Computed values

monoclinic ZnSb2(001) slab in P21/c, 8.6 Å thin film
functional: MACE-MPA-0 (machine-learned potential)
surface energy: 0.40 J/m2

cubic ZnCoIrZr(110) slab in F-43m, 10.8 Å thin film
functional: DFT-PBEsol
surface energy: 2.13 J/m2

tetragonal Al2CaSe4(100) slab in I422, 3.7 Å thin film
functional: PET-MAD-S 1.6 (machine-learned potential)
surface energy: 0.23 J/m2

trigonal InBP2(11-20) slab in P3m1, 5.4 Å thin film
functional: DFT-PBEsol
surface energy: 0.22 J/m2